Q: What does DFT (r2SCAN) give for a dilute Yb solute in Ti5Si4 in Pnma?
A: The solution energy of Yb is -0.23 eV, the dissolution energy of ytterbium at saturation is 0.56 eV and the volume change per Yb solute atom is 10.3 Å³.

Q: What does DFT (r2SCAN) give for the dilute limit of Yb doping in Zr4AlC3 in P6_3/mmc?
A: The solution energy of Yb is 0.32 eV, the dissolution energy of ytterbium at saturation is 0.67 eV and the volume change per Yb solute atom is 4.6 Å³.

Task: estimate the DFT (r2SCAN) result for the dilute limit of Yb doping in MgZr2N in R-3m.
Answer: solution energy of Yb 0.07 eV, dissolution energy of ytterbium at saturation 0.45 eV and volume change per Yb solute atom 3.2 Å³